Relaxed structures from a DFT study of Ce in place of Zn at the 180° domain wall on (21-30) in wurtzite ZnO

They can include metastable forms and reference structures, such as a clean host or a free molecule. Learned potentials proposed many of the starting structures, and made any amorphous part.

The defect with the wall at one place (CeO108Zn107, charge +2), relaxed in r2SCAN+rVV10:
216
Lattice="10.3901 0 0 0 8.5351 0 -0.0003 3.0373 28.6637" pbc="T T T"
O 2.885 0.247 0.394
Zn 4.911 0.248 0.396
O 8.077 0.245 0.393
Zn 10.104 0.247 0.393
O 0.288 2.053 0.748
Zn 2.314 2.052 0.754
O 5.483 2.055 0.752
Zn 7.508 2.052 0.755
O 2.89 5.741 1.464
Zn 4.913 5.735 1.466
O 8.081 5.739 1.465
Zn 10.105 5.735 1.461
O 0.312 7.555 1.787
Zn 2.284 7.558 1.775
O 5.508 7.557 1.792
Zn 7.479 7.558 1.778
O 2.911 2.688 2.501
Zn 4.879 2.682 2.484
O 8.104 2.687 2.504
Zn 10.072 2.681 2.478
O 0.315 4.501 2.843
Zn 2.284 4.512 2.83
Zn 7.478 4.512 2.836
O 5.509 4.504 2.854
O 2.909 8.175 3.55
Zn 4.876 8.173 3.538
Zn 10.07 8.17 3.532
O 8.103 8.174 3.556
O 0.311 1.457 3.894
Zn 2.28 1.461 3.884
O 5.506 1.461 3.905
Zn 7.473 1.462 3.89
O 2.909 5.127 4.604
Zn 4.876 5.123 4.592
O 8.101 5.123 4.616
Zn 10.068 5.122 4.575
O 0.309 6.944 4.949
Zn 2.28 6.951 4.928
Zn 7.474 6.951 4.937
O 5.505 6.949 4.957
Zn 4.874 2.072 5.639
Zn 10.066 2.066 5.624
O 2.905 2.075 5.661
O 8.097 2.075 5.671
O 0.307 3.891 5.987
Zn 2.277 3.9 5.972
O 5.5 3.898 6.014
Zn 7.466 3.901 5.988
O 2.899 7.564 6.713
Zn 4.868 7.562 6.687
O 8.093 7.561 6.726
Zn 10.062 7.555 6.678
Zn 2.269 0.852 7.03
Zn 7.46 0.851 7.041
O 0.3 0.843 7.053
O 5.492 0.852 7.074
Zn 4.862 4.517 7.737
Zn 10.045 4.514 7.692
O 2.895 4.518 7.756
O 8.081 4.515 7.784
O 0.29 6.325 8.114
Zn 2.262 6.338 8.076
O 5.483 6.342 8.128
Zn 7.449 6.342 8.096
O 2.877 1.47 8.827
Zn 4.846 1.468 8.794
O 8.076 1.464 8.84
Zn 10.041 1.457 8.765
O 0.279 3.289 9.13
Zn 2.25 3.297 9.11
Zn 7.435 3.287 9.139
O 5.472 3.294 9.184
Zn 10.031 6.931 9.825
Zn 4.835 6.957 9.846
O 2.865 6.946 9.873
O 8.068 6.948 9.9
O 0.274 8.754 10.196
Zn 2.247 8.769 10.179
O 5.458 8.785 10.241
Zn 7.42 8.772 10.193
Zn 9.988 3.958 10.78
O 2.854 3.937 10.906
Zn 4.827 3.937 10.886
O 8.04 3.895 10.965
O 0.237 5.731 11.333
O 5.454 5.747 11.296
Zn 7.417 5.738 11.271
Zn 2.219 5.754 11.256
Zn 9.975 9.34 11.876
O 2.852 9.366 11.985
Zn 4.827 9.369 11.975
O 8.025 9.409 12.007
O 0.292 2.656 12.175
Zn 2.332 2.66 12.22
Zn 7.306 2.673 12.284
O 5.352 2.706 12.371
O 2.841 6.376 13.029
Zn 4.818 6.373 13.018
Zn 9.994 6.494 13.003
O 8.043 6.321 13.073
Zn 2.214 8.198 13.404
O 5.452 8.182 13.415
Zn 7.411 8.163 13.392
O 0.231 8.294 13.424
O 2.597 3.302 14.115
Zn 4.712 3.31 14.114
O 7.987 3.281 14.109
Ce 10.184 3.317 14.133
O 5.37 5.121 14.461
Zn 2.353 5.249 14.506
Zn 7.326 5.158 14.482
O 0.314 5.358 14.513
O 2.865 8.744 15.175
Zn 4.847 8.752 15.191
O 8.047 8.783 15.16
Zn 10.004 8.703 15.252
Zn 7.324 2.017 15.505
O 5.308 2.102 15.516
Zn 2.455 2.02 15.627
O 0.296 1.982 15.664
O 8.06 5.71 16.194
O 2.87 5.746 16.267
Zn 4.906 5.771 16.265
Zn 10.07 5.837 16.353
Zn 7.49 7.532 16.593
Zn 2.32 7.561 16.644
O 5.474 7.577 16.587
O 0.285 7.603 16.653
O 7.509 2.648 17.327
O 2.395 2.681 17.416
Zn 5.482 2.695 17.43
Zn 0.409 2.684 17.567
Zn 8.081 4.448 17.748
O 4.965 4.518 17.742
O 10.128 4.477 17.715
Zn 2.953 4.504 17.808
O 7.558 8.153 18.424
O 2.358 8.178 18.472
Zn 5.537 8.168 18.494
Zn 0.346 8.194 18.556
O 4.94 9.989 18.793
Zn 8.125 9.984 18.778
O 10.099 9.996 18.838
Zn 2.984 9.977 18.862
Zn 0.342 5.116 19.518
O 2.309 5.121 19.501
Zn 5.565 5.123 19.526
O 7.532 5.107 19.466
O 4.922 6.939 19.842
Zn 2.956 6.94 19.885
Zn 8.141 6.939 19.857
O 10.11 6.929 19.854
O 7.521 10.599 20.524
Zn 0.347 10.607 20.631
O 2.314 10.611 20.562
Zn 5.557 10.609 20.59
Zn 2.947 3.899 20.936
O 4.914 3.897 20.887
Zn 8.14 3.888 20.916
O 10.108 3.899 20.893
Zn 0.345 7.545 21.645
O 7.508 7.548 21.589
O 2.312 7.556 21.608
Zn 5.541 7.555 21.634
O 4.909 9.38 21.947
Zn 2.94 9.38 21.989
Zn 8.128 9.376 21.965
O 10.098 9.365 21.968
O 7.502 4.504 22.642
Zn 0.339 4.505 22.681
O 2.307 4.511 22.66
Zn 5.534 4.505 22.676
Zn 2.937 6.334 23.035
O 4.905 6.329 23.002
Zn 8.127 6.33 23.022
O 10.095 6.324 23.012
Zn 0.334 9.986 23.746
O 2.304 9.993 23.72
Zn 5.53 9.989 23.733
O 7.5 9.989 23.703
Zn 2.935 3.284 24.075
O 4.903 3.281 24.051
Zn 8.128 3.281 24.064
O 10.096 3.279 24.052
Zn 0.335 6.94 24.783
O 2.304 6.944 24.769
Zn 5.531 6.941 24.777
O 7.499 6.941 24.76
Zn 2.936 8.766 25.131
O 4.903 8.764 25.113
Zn 8.127 8.765 25.122
O 10.094 8.76 25.121
Zn 0.332 3.89 25.827
O 2.302 3.9 25.815
Zn 5.529 3.891 25.826
O 7.498 3.898 25.807
Zn 2.934 5.72 26.183
O 4.902 5.715 26.164
Zn 8.127 5.72 26.178
O 10.096 5.712 26.167
Zn 0.334 9.38 26.89
O 2.305 9.383 26.878
Zn 5.529 9.381 26.887
O 7.5 9.381 26.872
Zn 2.902 11.204 27.198
O 4.926 11.199 27.199
Zn 8.095 11.203 27.195
O 10.119 11.197 27.198
Zn 0.305 6.35 27.909
O 2.331 6.349 27.917
Zn 5.5 6.35 27.91
O 7.526 6.346 27.914
Zn 2.906 8.155 28.268
O 4.932 8.156 28.271
Zn 8.096 8.155 28.266
O 10.121 8.154 28.269

The defect with the wall at one place (CeO108Zn107, charge +2), relaxed in r2SCAN+rVV10:
216
Lattice="10.3901 0 0 0 8.5351 0 -0.0003 3.0373 28.6637" pbc="T T T"
O 2.889 0.247 0.394
Zn 4.915 0.249 0.397
O 8.081 0.245 0.395
Zn 10.107 0.248 0.395
O 0.291 2.055 0.747
Zn 2.317 2.052 0.752
O 5.485 2.057 0.75
Zn 7.511 2.052 0.754
O 2.891 5.741 1.463
Zn 4.915 5.736 1.467
O 8.083 5.739 1.467
Zn 10.107 5.737 1.463
O 0.314 7.556 1.789
Zn 2.286 7.558 1.775
O 5.51 7.558 1.793
Zn 7.48 7.558 1.779
O 2.911 2.688 2.499
Zn 4.88 2.683 2.483
O 8.104 2.688 2.504
Zn 10.073 2.682 2.477
O 0.315 4.502 2.845
Zn 2.284 4.512 2.83
Zn 7.478 4.512 2.838
O 5.509 4.505 2.856
O 2.908 8.176 3.55
Zn 4.875 8.174 3.539
Zn 10.069 8.171 3.534
O 8.102 8.175 3.557
O 0.31 1.458 3.893
Zn 2.279 1.462 3.882
O 5.505 1.462 3.904
Zn 7.472 1.463 3.89
O 2.907 5.127 4.605
Zn 4.874 5.124 4.593
O 8.098 5.124 4.618
Zn 10.065 5.123 4.577
Zn 2.277 6.952 4.927
Zn 7.471 6.952 4.938
O 0.306 6.945 4.951
O 5.502 6.95 4.958
Zn 4.87 2.074 5.637
Zn 10.062 2.067 5.623
O 2.902 2.076 5.658
O 8.094 2.077 5.671
O 0.303 3.892 5.989
Zn 2.273 3.901 5.972
O 5.495 3.899 6.016
Zn 7.462 3.902 5.991
O 2.894 7.565 6.713
Zn 4.863 7.563 6.688
O 8.088 7.563 6.729
Zn 10.056 7.556 6.679
Zn 2.264 0.854 7.027
Zn 7.454 0.853 7.041
O 0.295 0.845 7.052
O 5.487 0.854 7.073
Zn 4.856 4.518 7.739
Zn 10.038 4.516 7.693
O 2.888 4.519 7.756
O 8.074 4.516 7.787
O 0.283 6.327 8.116
Zn 2.255 6.339 8.075
O 5.476 6.343 8.129
Zn 7.442 6.344 8.098
O 2.869 1.473 8.823
Zn 4.838 1.47 8.792
O 8.068 1.468 8.84
Zn 10.033 1.459 8.762
O 0.27 3.291 9.132
Zn 2.242 3.299 9.11
Zn 7.426 3.29 9.145
O 5.463 3.296 9.187
Zn 10.021 6.933 9.825
Zn 4.826 6.957 9.848
O 2.856 6.947 9.873
O 8.059 6.951 9.902
O 0.264 8.757 10.194
Zn 2.237 8.77 10.172
O 5.45 8.786 10.236
Zn 7.411 8.775 10.193
Zn 9.975 3.962 10.779
O 2.843 3.938 10.906
Zn 4.816 3.938 10.89
O 8.028 3.899 10.972
O 0.225 5.734 11.334
O 5.444 5.748 11.299
Zn 7.406 5.743 11.275
Zn 2.208 5.754 11.254
Zn 9.964 9.343 11.872
O 2.841 9.37 11.976
Zn 4.815 9.369 11.969
O 8.016 9.415 12.004
O 0.28 2.66 12.179
Zn 2.322 2.663 12.225
Zn 7.291 2.676 12.295
O 5.337 2.704 12.374
O 2.828 6.373 13.03
Zn 4.806 6.368 13.025
Zn 9.983 6.494 13.008
O 8.03 6.332 13.079
Zn 2.205 8.198 13.392
O 5.44 8.182 13.408
Zn 7.399 8.179 13.395
O 0.222 8.296 13.419
O 2.587 3.296 14.117
Zn 4.696 3.301 14.119
O 7.975 3.288 14.112
Ce 10.158 3.322 14.127
O 5.348 5.116 14.467
Zn 2.335 5.241 14.498
Zn 7.3 5.16 14.471
O 0.295 5.35 14.513
O 2.857 8.745 15.16
Zn 9.994 8.691 15.246
Zn 4.835 8.756 15.18
O 8.04 8.796 15.16
O 5.37 2.096 15.511
Zn 2.347 2.003 15.64
Zn 7.325 2.04 15.587
O 0.314 1.975 15.685
O 8.062 5.701 16.196
O 2.885 5.732 16.268
Zn 4.861 5.746 16.301
Zn 10.011 5.814 16.391
Zn 7.468 7.538 16.565
O 0.279 7.584 16.639
Zn 2.312 7.559 16.618
O 5.456 7.568 16.57
O 2.877 2.69 17.326
Zn 4.908 2.716 17.334
O 8.079 2.669 17.251
Zn 10.097 2.702 17.453
O 0.285 4.511 17.63
O 5.488 4.518 17.645
Zn 2.328 4.503 17.685
Zn 7.506 4.481 17.655
O 7.551 8.138 18.405
O 2.37 8.169 18.449
Zn 0.356 8.192 18.534
Zn 5.524 8.167 18.47
Zn 8.083 9.944 18.829
O 4.973 9.985 18.796
Zn 2.956 9.962 18.872
O 10.113 9.971 18.868
O 2.351 5.121 19.509
O 7.568 5.108 19.483
Zn 0.344 5.125 19.567
Zn 5.547 5.123 19.55
O 4.935 6.94 19.833
Zn 8.152 6.934 19.847
O 10.123 6.936 19.847
Zn 2.968 6.936 19.87
O 7.521 10.601 20.543
Zn 0.365 10.602 20.624
O 2.331 10.607 20.566
Zn 5.555 10.604 20.583
Zn 2.961 3.898 20.927
O 4.927 3.892 20.892
Zn 8.15 3.89 20.913
O 10.119 3.89 20.901
Zn 0.358 7.552 21.642
O 2.325 7.556 21.597
Zn 5.556 7.557 21.627
O 7.523 7.552 21.581
Zn 2.954 9.374 21.995
O 4.92 9.377 21.951
Zn 8.144 9.374 21.978
O 10.112 9.369 21.974
O 7.516 4.503 22.645
Zn 0.353 4.504 22.689
O 2.32 4.507 22.656
Zn 5.549 4.504 22.681
Zn 2.948 6.333 23.025
O 4.917 6.33 22.995
Zn 8.139 6.332 23.016
O 10.108 6.325 23.005
O 2.315 9.992 23.721
Zn 5.541 9.988 23.735
O 7.51 9.99 23.71
Zn 0.346 9.986 23.751
Zn 2.946 3.284 24.074
O 4.913 3.281 24.052
Zn 8.139 3.282 24.068
O 10.106 3.279 24.057
Zn 0.345 6.94 24.778
O 2.314 6.942 24.761
Zn 5.541 6.941 24.772
O 7.509 6.94 24.755
Zn 2.945 8.763 25.132
O 4.912 8.762 25.114
Zn 8.137 8.763 25.126
O 10.104 8.759 25.123
Zn 0.341 3.891 25.832
O 2.311 3.9 25.814
Zn 5.537 3.892 25.828
O 7.506 3.899 25.81
Zn 2.942 5.721 26.18
O 4.91 5.716 26.161
Zn 8.135 5.721 26.176
O 10.104 5.714 26.164
Zn 0.341 9.38 26.892
O 2.312 9.381 26.877
Zn 5.536 9.38 26.888
O 7.506 9.38 26.874
Zn 2.909 11.203 27.197
O 4.933 11.199 27.2
Zn 8.101 11.203 27.197
O 10.125 11.197 27.201
O 2.336 6.348 27.913
O 7.532 6.346 27.913
Zn 0.31 6.351 27.907
Zn 5.505 6.351 27.907
Zn 2.911 8.154 28.268
O 4.937 8.156 28.272
Zn 8.101 8.154 28.268
O 10.126 8.155 28.271
